DFT results

intergranular diffusion of F along the Σ5 (310)[001] symmetrical tilt boundary in fcc Ir was studied in GGA-PBEsol (remark: the same calculation in r2SCAN missed its lab check), where its diffusion barrier of the F_IrV_Ir pair along [001] equals 1.75 eV, its diffusion barrier of the F_IrV_Ir pair along [1-30] equals 1.70 eV, its interstitial F Em ∥ [001] equals 2.31 eV and its interstitial F Em ∥ [1-30] equals 1.39 eV.